We ran DFT-PBEsol on random substitution of aluminum by silver in ScAl₃ (space group Pm3̄m, no. 221) (12.0 per 100 lattice sites, or 16% of the Al sites) and found that its crystallographic density D_x is 4.01 g/cc and its volume dilatation referred to a perfect lattice of as many sites (uncertain by no less than 0.5 percentage points) is 0.8 %.

We ran DFT-PBEsol on amorphous Ni₇₂Al₁₈C₁₀ (a-Ni₇₂Al₁₈C₁₀) (melt-quenched, begun with parallel moments) (remark: some light atoms bonded to each other; a learned potential made the glass) and found that its density d is 7.53 g/cc.

We ran DFT-PBEsol on random substitution of molybdenum by iridium in Mo (space group Im3̄m, no. 229) (3.0 per 100 lattice sites) and found that its crystallographic density D_x is 10.8 g/cc and its volume dilatation referred to a perfect lattice of as many sites (uncertain by no less than 0.5 percentage points) is -0.3 %.

When orthorhombic HfO₂ (Pca21, No. 29) with 12.5% of its cations replaced by La, one (001) cation plane being filled before the adjacent one is started, and 3.12% of its O sites left vacant to balance the charge (stress-free, Hf28La4O62 cell) is calculated with r2SCAN+rVV10 (remark: the polar phase is strongly distorted), the volumetric mass density is 9.888 g/cc and the effective frequency of the polar phonons is 284 cm⁻¹.

We ran r2SCAN+rVV10 on Sr-doped polar orthorhombic (Pca2_1) ZrO₂ with Sr on 3.12% of cation sites, compensating vacancies on 1.56% and uncompensated vacancies on 3.12% of the O sites (stress-free, one quasi-random Zr31SrO61 cell) and found that its volumetric mass density is 5.934 g/cc and its effective frequency of the polar phonons is 299 cm⁻¹.

When solid La(C12H22NO2)3 (C12H22NO2 has SMILES CCC(C=C([O-])C(C)(C)C)=NCCOC) (molecular crystal, space group P-1, 2 formula units per primitive cell, hypothetical packing copied from the Nd analogue) is calculated with rev-vdW-DF2, the mass per unit volume is 1.294 g/cc.

We ran r2SCAN+rVV10 on monoclinic (P21/c) ZrO2 with Al on 3.12% of the cation sites and V on 3.12% of the cation sites (stress-free, one quasi-random Zr30AlVO64 cell) and found that its volumetric mass density is 5.712 g/cc and its effective frequency of the polar phonons is 343 cm⁻¹.

We ran DFT-PBEsol on random substitution of rhodium by nitrogen in RhSi (space group Pnma, no. 62) (6.0 per 100 lattice sites, or 12% of the Rh sites) (remark: many defects may have changed form on relaxing) and found that its crystallographic density D_x is 7.44 g/cc and its volume dilatation referred to a perfect lattice of as many sites (uncertain by no less than 0.5 percentage points) is -0.6 %.

When polar orthorhombic (Pca21) Hf₀.₇₅Zr₀.₂₅O₂ with Sc on 12.5% of the cation sites and compensating vacancies on 3.12% of the O sites (stress-free, one quasi-random Hf21Zr7Sc4O62 cell) is calculated with r2SCAN+rVV10, the volumetric mass density is 8.670 g/cc and the effective frequency of the polar phonons is 277 cm⁻¹.

When solid Zr(C16H29Si)(C7H7) (C16H29Si has SMILES Cc1c(C(C)C)c(C(C)C)c(C)[c-]1[Si](C)(C)C, C7H7 has SMILES C1=CC=C[CH-]C=C1) (molecular crystal, space group Cmce, 4 formula units per primitive cell) is calculated with rev-vdW-DF2, the mass per unit volume is 1.346 g/cc, the minimum cell length is 13.836 Å, the second largest of the lattice parameters a, b and c is 14.412 Å and the greatest of the three unit-cell edge lengths is 21.368 Å.

We ran rev-vdW-DF2 on solid HgI2 (layered structure, space group I41/amd, 8 formula units per primitive cell) and found that its mass per unit volume is 6.156 g/cc, its lattice constant a is 8.962 Å, its lattice constant c is 24.418 Å and its lowest zone-center optical phonon frequency is 15 cm⁻¹.

We ran r2SCAN+rVV10 on amorphous SnO2 (over 5 cells of 105 atoms) (remark: a learned potential made the glass) and found that its density is 6.69 g/cm³.

When randomly placed Mg atoms on Al sites in NiAl (space group Pm-3m) (6.1 per 100 lattice sites, or 12% of the Al sites) is calculated with DFT-PBEsol, the crystallographic density D_x is 5.96 g/cc and the volume dilatation referred to a perfect lattice of as many sites (uncertain by no less than 0.5 percentage points) is 1.9 %.

We ran DFT-PBEsol on random substitution of tantalum by hafnium in Ta (space group Im3̄m, no. 229) (12.0 per 100 lattice sites) and found that its crystallographic density D_x is 16.7 g/cc and its volume dilatation referred to a perfect lattice of as many sites (uncertain by no less than 0.5 percentage points) is 2.3 %.

We ran DFT-PBEsol on random substitution of tungsten by tin in W (space group Im3̄m, no. 229) (6.0 per 100 lattice sites) and found that its crystallographic density D_x is 18.9 g/cc and its volume dilatation referred to a perfect lattice of as many sites (uncertain by no less than 0.5 percentage points) is 1.5 %.

When solid Mn(tmeda)(C4H14NSi2)2 (C4H14NSi2 has SMILES C[SiH](C)[N-][SiH](C)C) (molecular crystal, space group P21/c, 4 formula units per primitive cell) is calculated with rev-vdW-DF2, the mass per unit volume is 1.168 g/cc and the cell edge length parallel to the unique axis is 15.324 Å.